Relaxed structures from a DFT study of OH on S's site in free-standing monolayer GeS (puckered)

They can include metastable forms and reference structures, such as a clean host or a free molecule. Learned potentials proposed many of the starting structures, and made any amorphous part.

A slab (Ge50HOS49, charge +1), relaxed in HSE06:
101
Lattice="17.7165 0 0 0 23.2662 0 0 0 19" pbc="T T F"
Ge 3.557 4.609 8.134
Ge 14.088 4.638 8.103
Ge 0.037 4.675 8.053
Ge 3.566 23.129 8.117
Ge 0.08 23.201 8.132
Ge 7.06 4.615 8.156
Ge 10.537 4.642 8.152
Ge 17.699 9.244 8.234
Ge 3.558 9.286 8.221
Ge 7.077 9.269 8.246
Ge 17.705 18.475 8.246
Ge 7.095 23.165 8.181
Ge 10.636 23.219 8.226
Ge 14.202 0.066 8.284
S 1.748 2.992 8.347
S 15.942 3.045 8.284
Ge 10.651 9.193 8.283
Ge 14.151 9.198 8.258
Ge 3.549 13.872 8.284
Ge 7.113 13.869 8.303
Ge 10.64 13.862 8.315
Ge 14.163 13.858 8.309
Ge 17.708 13.861 8.285
Ge 3.547 18.507 8.268
Ge 7.106 18.547 8.303
Ge 14.196 18.53 8.304
Ge 10.662 18.562 8.319
S 5.299 2.99 8.434
S 12.325 3.03 8.405
S 8.814 2.999 8.469
S 5.307 7.65 8.509
S 8.843 7.634 8.527
S 15.93 7.592 8.515
S 1.784 7.66 8.477
S 1.772 21.542 8.475
S 5.328 21.551 8.515
S 12.418 7.53 8.572
S 8.877 12.246 8.619
S 12.398 12.246 8.621
S 15.937 12.249 8.595
S 1.771 12.259 8.581
S 5.33 12.272 8.596
S 1.773 16.902 8.591
S 5.331 16.935 8.623
S 15.934 16.894 8.611
S 8.891 16.964 8.645
S 8.884 21.59 8.554
S 12.472 21.701 8.631
S 12.426 16.953 8.652
S 15.987 21.76 8.695
O 0.266 0.791 9.966
S 3.501 0.678 10.386
S 0.035 5.292 10.38
S 3.524 5.275 10.443
S 7.039 0.671 10.463
S 10.587 0.728 10.5
S 14.175 1.002 10.537
S 14.231 5.109 10.481
S 7.054 5.299 10.468
S 10.578 5.286 10.488
S 3.543 9.929 10.539
S 17.714 9.898 10.542
S 0.007 19.236 10.54
Ge 1.628 2.174 10.576
Ge 15.738 2.802 10.6
S 7.081 9.916 10.562
S 10.64 9.871 10.586
S 14.174 9.885 10.556
S 0.003 14.568 10.587
S 3.549 14.58 10.584
S 7.105 14.596 10.599
S 10.641 14.594 10.611
S 14.177 14.57 10.611
S 3.533 19.287 10.563
S 7.095 19.309 10.589
S 10.67 19.341 10.605
S 14.211 19.317 10.603
H 0.089 0.177 10.689
Ge 5.273 2.289 10.734
Ge 12.242 2.448 10.747
Ge 8.78 2.3 10.78
Ge 12.385 6.802 10.836
Ge 15.97 6.84 10.782
Ge 1.793 6.914 10.754
Ge 5.286 6.897 10.794
Ge 8.804 6.916 10.816
Ge 1.76 20.851 10.791
Ge 5.315 20.911 10.841
Ge 1.765 11.522 10.869
Ge 5.314 11.534 10.886
Ge 8.868 11.497 10.904
Ge 12.407 11.491 10.904
Ge 15.942 11.502 10.879
Ge 1.772 16.177 10.895
Ge 5.321 16.187 10.914
Ge 8.874 16.203 10.932
Ge 12.418 16.184 10.942
Ge 15.951 16.169 10.912
Ge 16.001 20.838 10.947
Ge 8.869 20.93 10.871
Ge 12.439 20.939 10.919

A slab (Ge50HOS49, net moment 1 μB), relaxed in HSE06:
101
Lattice="17.7165 0 0 0 23.2662 0 0 0 19" pbc="T T F"
S 1.703 3.26 7.999
Ge 17.599 4.846 7.978
Ge 14.174 23.087 8.026
Ge 17.684 23.126 7.987
Ge 10.581 4.582 8.115
Ge 3.639 4.706 8.095
Ge 14.099 4.666 8.056
Ge 10.634 23.145 8.143
S 15.92 3.115 8.2
Ge 7.036 4.524 8.163
Ge 3.552 9.296 8.231
Ge 10.591 9.271 8.241
Ge 14.12 9.315 8.223
Ge 17.698 9.314 8.207
Ge 7.082 23.135 8.184
S 12.384 2.995 8.35
Ge 7.074 9.272 8.255
Ge 3.542 13.917 8.316
Ge 7.074 13.923 8.321
Ge 10.611 13.919 8.311
Ge 14.154 13.908 8.296
Ge 17.71 13.911 8.301
Ge 0.002 18.512 8.282
Ge 7.091 18.549 8.314
Ge 10.63 18.526 8.279
Ge 14.179 18.514 8.264
Ge 3.529 18.557 8.321
Ge 3.542 23.148 8.311
S 8.837 2.945 8.434
S 5.248 2.935 8.493
S 8.832 7.647 8.514
S 1.762 7.691 8.456
S 5.302 7.666 8.523
S 12.371 7.674 8.497
S 15.906 7.717 8.461
S 5.331 21.505 8.517
S 12.399 21.524 8.457
S 15.962 21.531 8.471
S 8.867 21.552 8.522
S 1.768 12.305 8.592
S 5.309 12.308 8.609
S 8.84 12.313 8.607
S 12.379 12.304 8.59
S 15.932 12.302 8.579
S 1.776 16.924 8.623
S 8.858 16.929 8.618
S 12.405 16.926 8.608
S 15.943 16.908 8.594
S 5.302 16.961 8.639
S 1.73 21.58 8.593
O 17.598 0.913 9.666
Ge 1.602 1.746 9.795
S 14.263 0.673 10.248
S 17.681 5.328 10.324
S 10.693 0.665 10.409
Ge 16.217 2.119 10.39
S 3.49 5.284 10.41
S 10.615 5.266 10.42
S 14.161 5.289 10.381
S 7.107 0.642 10.461
S 7.057 5.264 10.451
S 3.527 9.946 10.544
S 10.607 9.949 10.549
S 17.701 9.947 10.524
S 14.149 9.957 10.538
S 14.186 19.293 10.545
S 3.613 0.509 10.63
Ge 12.487 2.281 10.635
S 7.074 9.946 10.562
S 3.538 14.612 10.618
S 7.078 14.629 10.62
S 10.625 14.616 10.612
S 14.165 14.599 10.598
S 17.708 14.602 10.604
S 17.692 19.243 10.568
S 3.526 19.309 10.612
S 7.108 19.275 10.598
S 10.653 19.29 10.558
Ge 8.891 2.245 10.73
Ge 1.732 6.911 10.725
Ge 15.916 6.908 10.727
Ge 5.311 2.223 10.809
Ge 5.28 6.863 10.791
Ge 8.839 6.859 10.782
Ge 12.386 6.871 10.763
Ge 5.331 20.922 10.831
Ge 8.875 20.896 10.84
Ge 12.417 20.916 10.785
Ge 15.954 20.892 10.796
Ge 1.755 11.548 10.872
Ge 5.3 11.546 10.888
Ge 8.843 11.552 10.889
Ge 12.376 11.556 10.874
Ge 15.929 11.551 10.862
Ge 1.761 16.211 10.916
Ge 5.304 16.23 10.929
Ge 8.857 16.234 10.914
Ge 12.402 16.215 10.906
Ge 15.935 16.209 10.895
Ge 1.723 20.868 10.887
H 1.309 2.639 11.022

A slab (Ge50HOS49, net moment 1 μB), relaxed in HSE06:
101
Lattice="17.7165 0 0 0 23.2662 0 0 0 19" pbc="T T F"
Ge 14.115 0.028 7.896
Ge 0.14 0.306 7.863
Ge 0.022 4.738 7.868
Ge 3.572 23.203 7.87
Ge 7.132 4.619 8.018
Ge 10.64 4.628 8.03
Ge 3.62 4.714 7.975
Ge 14.156 4.683 7.974
Ge 17.69 18.464 8.039
S 16.084 21.95 8.011
Ge 10.72 23.135 8.034
Ge 7.128 23.205 7.979
S 1.811 3.139 8.108
S 15.973 3.097 8.101
Ge 0.003 9.303 8.1
Ge 3.57 9.29 8.11
Ge 7.1 9.277 8.14
Ge 10.63 9.279 8.145
Ge 14.155 9.302 8.124
Ge 3.539 13.891 8.141
Ge 10.606 18.518 8.118
Ge 3.508 18.558 8.055
Ge 7.07 18.56 8.102
S 5.335 3.032 8.25
Ge 7.068 13.896 8.155
Ge 10.599 13.909 8.185
Ge 14.153 13.921 8.189
Ge 17.703 13.898 8.156
S 1.726 21.722 8.24
S 8.891 2.994 8.302
S 12.429 3.034 8.274
Ge 14.126 18.525 8.269
S 5.34 21.6 8.261
S 8.889 21.591 8.349
S 1.785 7.69 8.354
S 5.33 7.666 8.402
S 8.868 7.663 8.418
S 12.404 7.671 8.412
S 15.938 7.697 8.363
S 1.765 12.291 8.445
S 1.764 16.909 8.392
S 12.353 16.882 8.445
S 5.28 16.975 8.429
S 12.492 21.533 8.402
S 5.305 12.287 8.464
S 8.834 12.29 8.472
S 12.383 12.313 8.484
S 15.926 12.303 8.467
S 8.821 16.937 8.452
S 15.914 16.903 8.486
O 0.06 1.07 9.648
Ge 15.854 20.55 9.95
S 3.471 0.704 10.132
S 14.311 0.72 10.164
S 0.014 5.309 10.212
S 7.074 0.688 10.26
S 10.708 0.685 10.293
Ge 1.547 2.197 10.315
Ge 16.26 2.182 10.309
S 3.549 5.295 10.304
S 7.101 5.283 10.333
S 10.65 5.287 10.343
S 14.21 5.284 10.301
S 0.049 19.31 10.306
S 3.487 19.4 10.31
S 3.54 9.948 10.421
S 0 9.955 10.414
S 7.08 9.951 10.447
S 14.168 9.963 10.435
S 3.528 14.63 10.432
S 7.043 14.639 10.445
S 7.046 19.338 10.373
S 10.585 19.287 10.4
Ge 5.269 2.297 10.529
S 10.623 9.963 10.45
S 0.005 14.601 10.452
S 10.577 14.602 10.48
S 14.149 14.623 10.491
Ge 1.744 21.04 10.537
Ge 8.89 2.264 10.589
Ge 12.511 2.304 10.561
Ge 1.772 6.899 10.621
Ge 15.972 6.897 10.627
S 14.036 19.099 10.613
Ge 5.292 20.983 10.577
Ge 5.326 6.885 10.675
Ge 8.871 6.882 10.69
Ge 12.432 6.877 10.681
Ge 1.771 11.557 10.736
Ge 1.758 16.233 10.702
Ge 12.355 16.236 10.746
Ge 5.282 16.254 10.727
Ge 8.837 20.926 10.655
Ge 12.369 20.863 10.725
Ge 5.306 11.553 10.754
Ge 8.845 11.565 10.763
Ge 12.394 11.568 10.768
Ge 15.945 11.56 10.751
Ge 8.822 16.233 10.752
Ge 15.944 16.201 10.781
H 15.922 21.534 11.137

A slab (Ge50HOS49, charge -1), relaxed in HSE06:
101
Lattice="17.7165 0 0 0 23.2662 0 0 0 19" pbc="T T F"
Ge 3.557 13.905 7.941
Ge 17.709 13.893 7.942
Ge 3.538 18.471 7.862
Ge 17.706 18.484 7.881
Ge 7.083 18.566 7.939
Ge 0.101 23.133 7.909
Ge 3.555 23.093 7.89
Ge 0.032 9.273 8.042
Ge 7.096 13.925 7.966
Ge 10.625 13.923 7.984
Ge 14.153 13.904 7.97
Ge 14.188 18.612 8.002
Ge 10.643 18.657 8.021
Ge 7.066 23.133 8
Ge 3.571 9.201 8.066
Ge 7.085 9.178 8.091
Ge 10.569 9.256 8.089
Ge 14.142 9.286 8.061
S 1.794 21.457 8.123
Ge 14.211 0.026 8.236
Ge 3.532 4.565 8.177
Ge 14.098 4.65 8.156
Ge 17.654 4.622 8.178
S 1.759 16.859 8.155
S 5.321 16.889 8.177
S 15.913 16.915 8.215
S 8.893 16.993 8.246
S 5.302 21.487 8.186
S 8.821 21.513 8.226
Ge 10.589 23.248 8.231
Ge 7.174 4.497 8.256
S 1.777 12.299 8.254
S 5.333 12.309 8.273
S 8.859 12.32 8.302
S 12.383 12.3 8.3
S 15.927 12.293 8.271
S 12.409 17.018 8.29
S 16.005 21.625 8.317
S 1.704 2.997 8.417
Ge 10.705 4.462 8.391
S 1.777 7.642 8.411
S 12.358 7.699 8.415
S 15.951 7.713 8.375
S 12.439 21.639 8.35
S 5.31 2.96 8.453
S 5.316 7.587 8.451
S 8.854 7.605 8.469
S 15.856 3.1 8.574
S 8.912 2.89 8.675
S 12.552 2.996 8.844
O 0.359 0.462 9.79
S 3.463 0.485 10.187
H 17.211 0.655 10.21
S 3.546 14.63 10.22
S 17.71 14.619 10.223
S 7.095 14.674 10.242
S 0.026 19.155 10.166
S 3.52 19.164 10.155
S 7.055 19.212 10.218
S 6.962 0.46 10.323
S 0.01 10.046 10.315
S 3.55 10.031 10.32
S 7.079 10.024 10.342
S 14.165 10.038 10.34
S 14.164 14.64 10.251
S 10.632 14.674 10.261
S 10.636 19.336 10.308
S 14.223 19.293 10.294
S 14.176 5.55 10.418
S 10.606 10.043 10.36
Ge 1.773 20.774 10.433
S 10.508 0.297 10.521
Ge 1.523 1.904 10.547
S 3.518 5.291 10.464
S 7.081 5.294 10.521
S 17.695 5.4 10.454
Ge 1.768 16.237 10.472
Ge 15.947 16.244 10.511
Ge 5.305 16.271 10.486
Ge 8.86 16.298 10.533
Ge 5.282 20.788 10.489
Ge 8.827 20.945 10.54
S 14.353 0.376 10.566
S 10.646 5.398 10.599
Ge 5.317 11.642 10.581
Ge 8.834 11.65 10.61
Ge 12.387 11.647 10.609
Ge 15.947 11.649 10.581
Ge 1.786 11.653 10.565
Ge 12.41 16.273 10.562
Ge 16.034 20.827 10.58
Ge 12.432 20.953 10.621
Ge 5.223 2.06 10.673
Ge 1.78 6.951 10.721
Ge 12.381 7.087 10.742
Ge 15.972 7.089 10.695
Ge 5.298 6.888 10.757
Ge 8.827 6.944 10.79
Ge 8.862 1.89 10.894
Ge 15.682 2.434 10.877
Ge 13.123 2.383 11.138

A slab (Ge50HOS49, charge -1), relaxed in HSE06:
101
Lattice="17.7165 0 0 0 23.2662 0 0 0 19" pbc="T T F"
S 1.607 3.479 7.847
Ge 17.623 23.019 7.87
Ge 17.516 5.063 7.957
Ge 14.141 23.025 8.014
S 15.846 3.3 8.091
Ge 13.992 4.799 8.074
Ge 10.479 4.625 8.199
Ge 3.666 4.7 8.198
Ge 7.113 22.892 8.244
Ge 10.629 23.026 8.218
S 12.321 3.081 8.349
Ge 6.918 4.436 8.321
Ge 3.556 9.369 8.448
Ge 14.077 9.434 8.442
Ge 17.692 9.41 8.404
Ge 10.69 18.424 8.439
Ge 14.208 18.426 8.411
Ge 0.013 18.498 8.448
S 8.791 2.939 8.523
Ge 7.037 9.341 8.488
Ge 10.531 9.367 8.468
Ge 0.016 13.936 8.548
Ge 14.172 13.913 8.536
S 12.424 21.459 8.545
S 15.918 21.49 8.508
Ge 3.407 0.11 8.602
S 1.753 7.773 8.6
S 15.869 7.835 8.606
Ge 3.549 13.993 8.59
Ge 7.062 14.029 8.607
Ge 10.62 13.98 8.583
Ge 7.152 18.633 8.59
Ge 3.54 18.7 8.572
S 5.458 21.283 8.642
S 5.15 2.847 8.712
S 5.28 7.721 8.716
S 8.788 7.717 8.705
S 12.322 7.784 8.665
S 8.963 21.399 8.684
S 1.69 21.638 8.659
S 1.793 12.345 8.845
S 12.382 12.322 8.822
S 15.96 12.31 8.81
S 12.47 16.824 8.801
S 8.922 16.855 8.784
S 15.983 16.857 8.784
S 5.309 12.388 8.889
S 8.816 12.4 8.872
S 1.808 16.982 8.858
S 5.293 17.076 8.873
O 17.557 1.029 9.369
Ge 1.597 1.777 9.451
S 14.287 0.752 10.168
Ge 16.252 2.2 10.211
S 17.632 5.363 10.339
S 10.748 0.662 10.441
S 14.114 5.331 10.424
S 7.209 0.527 10.505
S 3.425 5.282 10.511
S 10.569 5.281 10.515
Ge 12.498 2.31 10.615
S 7.007 5.244 10.591
S 17.705 9.962 10.738
S 10.765 19.201 10.711
S 14.227 19.274 10.666
S 17.678 19.303 10.694
Ge 8.905 2.171 10.797
H 1.392 2.592 10.754
Ge 1.686 6.91 10.835
Ge 15.88 6.924 10.829
S 3.523 9.971 10.774
S 7.054 9.992 10.801
S 10.576 10.006 10.784
S 14.137 9.99 10.77
S 0.021 14.624 10.844
S 14.212 14.571 10.838
S 3.487 19.497 10.84
S 3.796 0.152 10.932
Ge 8.782 6.838 10.938
Ge 12.337 6.882 10.89
S 10.661 14.617 10.877
S 3.548 14.704 10.874
S 7.076 14.756 10.89
S 7.248 19.132 10.873
Ge 12.456 20.876 10.883
Ge 15.941 20.924 10.858
Ge 5.34 1.938 11.031
Ge 5.225 6.824 10.951
Ge 8.948 20.764 11.026
Ge 1.657 21.021 10.979
Ge 5.369 21.121 10.955
Ge 1.754 11.566 11.11
Ge 5.284 11.583 11.144
Ge 8.816 11.61 11.136
Ge 12.365 11.603 11.101
Ge 15.936 11.569 11.087
Ge 12.448 16.198 11.117
Ge 15.957 16.215 11.096
Ge 1.762 16.285 11.14
Ge 8.907 16.342 11.096
Ge 5.305 16.374 11.153

A slab (Ge50HOS49, charge +1), relaxed in rev-vdW-DF2:
101
Lattice="18.3517 0 0 0 21.881 0 0 0 19" pbc="T T F"
Ge 0.01 4.462 7.724
Ge 3.689 0.02 7.793
Ge 14.637 0.088 7.813
Ge 0.059 0.236 7.815
Ge 3.698 4.421 7.836
Ge 14.662 4.434 7.834
Ge 0.015 17.42 7.83
Ge 7.328 0.028 7.876
Ge 10.979 0.054 7.872
S 1.835 2.791 7.949
S 16.525 2.813 7.942
Ge 7.342 4.375 7.887
Ge 11.002 4.377 7.876
Ge 7.348 8.736 7.949
Ge 10.996 8.739 7.947
Ge 0.005 8.785 7.89
Ge 3.704 8.771 7.913
Ge 14.654 8.769 7.906
Ge 0.004 13.097 7.928
Ge 14.659 13.102 7.941
Ge 14.677 17.47 7.886
Ge 3.692 13.132 7.959
Ge 10.998 13.145 7.984
Ge 7.348 13.171 7.993
Ge 3.65 17.567 7.954
Ge 7.336 17.581 7.979
Ge 11.011 17.585 7.978
S 16.567 20.344 8.048
S 5.493 2.737 8.084
S 9.176 2.723 8.116
S 12.862 2.737 8.071
S 1.857 7.149 8.107
S 16.505 7.144 8.1
S 1.782 20.348 8.096
S 5.499 20.25 8.121
S 9.168 20.274 8.149
S 12.853 20.295 8.087
S 5.515 7.099 8.171
S 9.171 7.084 8.181
S 12.834 7.106 8.164
S 1.856 11.484 8.184
S 5.532 11.519 8.235
S 12.815 11.487 8.214
S 16.506 11.476 8.176
S 16.507 15.836 8.159
S 1.837 15.866 8.206
S 12.858 15.919 8.244
S 5.475 15.953 8.243
S 9.167 11.526 8.25
S 9.19 15.949 8.251
O 0.013 0.892 9.647
S 3.576 0.568 10.139
S 14.775 0.598 10.135
S 0.005 4.926 10.109
Ge 16.565 19.459 10.114
S 7.305 0.583 10.236
S 11.049 0.577 10.235
Ge 16.803 2.086 10.234
S 3.636 4.873 10.213
S 11.026 4.871 10.247
S 14.713 4.879 10.21
S 0.011 18.089 10.22
Ge 1.571 2.074 10.252
S 7.329 4.868 10.261
S 0.003 9.277 10.263
S 3.683 9.282 10.286
S 7.344 9.269 10.316
S 10.999 9.269 10.315
S 14.675 9.273 10.279
S 18.348 13.642 10.297
S 3.669 13.69 10.326
S 11.015 13.72 10.349
S 14.68 13.653 10.309
S 3.597 18.205 10.305
S 7.323 18.154 10.329
S 11.053 18.204 10.323
S 14.723 18.164 10.289
Ge 5.436 2.224 10.444
Ge 12.918 2.243 10.435
Ge 16.532 6.548 10.447
S 7.337 13.758 10.353
Ge 9.168 2.208 10.48
Ge 1.828 6.547 10.453
Ge 5.482 6.504 10.522
Ge 9.176 6.506 10.532
Ge 12.867 6.511 10.515
Ge 1.841 10.91 10.542
Ge 16.514 10.904 10.538
Ge 16.519 15.267 10.536
Ge 5.495 19.819 10.505
Ge 9.16 19.81 10.53
Ge 1.845 19.883 10.454
Ge 12.814 19.921 10.462
Ge 5.514 10.91 10.585
Ge 9.172 10.905 10.599
Ge 12.839 10.902 10.57
Ge 1.827 15.277 10.569
Ge 12.86 15.301 10.599
Ge 5.488 15.369 10.596
Ge 9.181 15.386 10.604
H 16.656 20.458 11.276

A slab (Ge50HOS49, net moment 1 μB), relaxed in rev-vdW-DF2:
101
Lattice="18.3517 0 0 0 21.881 0 0 0 19" pbc="T T F"
Ge 3.716 21.819 8.031
Ge 0.128 21.85 8.039
Ge 7.37 0 8.123
Ge -0.001 13.12 8.136
Ge 3.679 13.124 8.124
Ge 7.345 13.139 8.142
Ge 3.688 17.48 8.094
Ge 7.366 17.497 8.122
Ge 18.345 17.479 8.111
Ge 11.035 0.023 8.183
Ge 14.717 0.075 8.241
Ge 3.653 4.401 8.16
Ge 7.337 4.381 8.159
Ge 11.019 4.381 8.202
Ge 14.67 4.386 8.228
Ge 18.282 4.367 8.208
Ge 3.659 8.731 8.155
Ge 7.326 8.73 8.165
Ge 10.981 8.762 8.162
Ge 14.666 8.77 8.168
Ge 18.346 8.754 8.161
Ge 11.012 13.13 8.151
Ge 14.673 13.119 8.152
Ge 11.037 17.532 8.161
Ge 14.709 17.527 8.168
S 1.886 20.148 8.242
S 1.808 2.76 8.334
S 1.836 15.853 8.342
S 5.546 20.21 8.321
S 5.489 2.744 8.355
S 9.176 2.741 8.41
S 1.82 7.101 8.414
S 5.488 7.089 8.42
S 9.16 7.099 8.415
S 12.827 7.131 8.403
S 16.502 7.133 8.418
S 1.838 11.488 8.376
S 5.515 11.493 8.377
S 9.179 11.496 8.39
S 12.836 11.48 8.399
S 16.511 11.484 8.389
S 5.529 15.848 8.356
S 16.506 15.845 8.379
S 9.211 15.874 8.381
S 12.88 15.9 8.409
S 9.201 20.245 8.38
S 12.89 20.279 8.426
S 12.85 2.743 8.482
S 16.586 20.342 8.469
S 16.481 2.725 8.609
O 0.467 0.412 9.984
S 3.662 0.49 10.385
H 17.962 0.672 10.427
S 7.315 0.539 10.482
S 10.982 0.538 10.544
S 3.636 4.883 10.53
S 7.317 4.9 10.524
S 0.003 9.315 10.516
S 3.67 9.312 10.504
S 7.33 9.307 10.514
S 10.991 9.306 10.521
S 14.672 9.314 10.528
S 0.008 13.677 10.492
S 3.678 13.684 10.479
S 7.352 13.691 10.5
S 11.024 13.693 10.509
S 14.682 13.669 10.511
S 0.021 18.021 10.465
S 3.676 18.046 10.451
S 7.349 18.05 10.478
S 11.031 18.072 10.518
S 14.733 18.09 10.535
S 14.644 0.542 10.618
Ge 1.706 1.96 10.599
S 10.998 4.944 10.552
S 18.336 4.947 10.551
S 14.659 4.991 10.574
Ge 1.853 19.687 10.635
Ge 5.462 2.168 10.698
Ge 1.841 10.955 10.739
Ge 5.501 10.951 10.738
Ge 1.844 15.321 10.71
Ge 5.513 15.326 10.719
Ge 9.187 15.333 10.74
Ge 16.523 15.309 10.738
Ge 5.514 19.688 10.691
Ge 9.182 19.701 10.739
Ge 9.147 2.179 10.762
Ge 12.83 2.176 10.843
Ge 5.474 6.525 10.777
Ge 1.825 6.56 10.776
Ge 9.148 6.557 10.775
Ge 12.816 6.626 10.769
Ge 16.512 6.615 10.782
Ge 9.162 10.949 10.75
Ge 12.83 10.947 10.76
Ge 16.516 10.952 10.752
Ge 12.862 15.319 10.762
Ge 12.868 19.723 10.775
Ge 16.579 19.679 10.795
Ge 16.315 2.3 10.969

A slab (Ge50HOS49, charge -1), relaxed in rev-vdW-DF2:
101
Lattice="18.3517 0 0 0 21.881 0 0 0 19" pbc="T T F"
S 1.678 3.19 7.861
Ge 18.241 21.689 7.9
Ge 18.191 4.798 7.965
S 16.443 2.997 8.079
Ge 14.554 4.526 8.09
Ge 14.655 21.783 8.101
Ge 10.917 4.381 8.229
Ge 3.768 4.455 8.193
Ge 7.216 4.224 8.343
Ge 0.004 8.89 8.316
Ge 10.998 21.774 8.304
S 12.801 2.787 8.353
Ge 3.721 8.842 8.372
Ge 7.317 8.81 8.436
Ge 10.914 8.839 8.408
Ge 14.584 8.937 8.363
Ge 14.67 13.099 8.437
Ge 11.07 17.383 8.428
Ge 14.7 17.389 8.392
Ge 18.346 17.427 8.416
Ge 7.357 21.627 8.365
S 9.137 2.688 8.51
S 1.872 7.22 8.456
S 12.765 7.243 8.545
S 16.449 7.313 8.454
Ge 0.027 13.141 8.457
Ge 3.694 13.21 8.522
Ge 10.981 13.218 8.529
S 16.478 20.148 8.482
S 12.864 20.172 8.522
S 5.387 2.579 8.637
S 9.115 7.142 8.599
S 5.508 7.166 8.606
S 12.819 11.486 8.644
S 16.549 11.477 8.628
Ge 7.321 13.271 8.562
Ge 3.648 17.627 8.56
Ge 7.347 17.606 8.605
S 1.714 20.212 8.619
Ge 3.49 0.087 8.699
S 1.875 11.528 8.68
S 9.116 11.606 8.743
S 9.261 15.779 8.677
S 12.921 15.751 8.717
S 16.524 15.767 8.665
S 1.85 15.873 8.736
S 5.642 19.968 8.713
S 9.264 20.084 8.681
S 5.519 11.581 8.754
S 5.455 15.987 8.801
O 18.23 0.896 9.555
Ge 1.654 1.668 9.657
Ge 16.844 2.13 10.306
S 14.808 0.648 10.361
S 18.29 5.02 10.373
S 14.67 4.956 10.475
S 11.112 0.583 10.611
S 3.578 4.874 10.552
S 10.994 4.897 10.593
S 7.45 0.47 10.692
Ge 12.957 2.255 10.702
S 7.287 4.851 10.675
S 0.016 9.271 10.7
S 14.654 9.318 10.742
S 14.734 18.077 10.73
Ge 1.795 6.57 10.782
Ge 16.484 6.621 10.771
S 3.673 9.291 10.755
S 7.32 9.303 10.804
S 10.95 9.331 10.777
S 0.01 13.642 10.825
S 14.726 13.558 10.809
S 11.171 17.998 10.779
S 18.27 18.003 10.752
Ge 9.233 2.155 10.868
H 1.386 2.571 10.911
Ge 5.426 6.466 10.926
Ge 9.128 6.493 10.919
Ge 12.828 6.549 10.858
S 11.063 13.624 10.884
S 3.658 13.718 10.881
S 7.317 13.816 10.921
S 3.538 18.226 10.92
Ge 12.91 19.714 10.906
Ge 16.524 19.712 10.877
Ge 5.531 1.953 11.025
Ge 1.837 10.911 11.016
Ge 16.519 10.913 10.979
Ge 12.802 10.978 10.997
Ge 16.512 15.243 11.031
S 7.559 17.831 10.955
Ge 1.655 19.751 10.995
S 3.941 0.075 11.063
Ge 5.493 10.932 11.075
Ge 9.139 10.968 11.074
Ge 12.888 15.207 11.084
Ge 1.813 15.328 11.083
Ge 5.475 15.423 11.139
Ge 9.181 15.47 11.051
Ge 9.268 19.543 11.067
Ge 5.465 19.883 11.078
